DFT results

* cubic GaP, Gaᵢ center, charge state +3: r2SCAN (remark: such values missed their lab check, which had only other elements; one k-point can split like atoms by about 0.3 eV) initial-state ΔBE(Ga 2p) vs. defect-free crystal (single atom at r = 0.0 Å from defect center) 2.06 eV, ΔEB(P 2p) relative to the perfect crystal (initial state, mean of 4 atoms 2.4 Å from the defect centre) 1.30 eV, ΔEB(Ga 2p) relative to the perfect crystal (initial state, mean of 6 atoms 2.9 Å from the defect centre) 1.20 eV, ΔEB(P 2p) relative to the perfect crystal (initial state, mean of 5 atoms 4.6 Å from the defect centre) 0.77 eV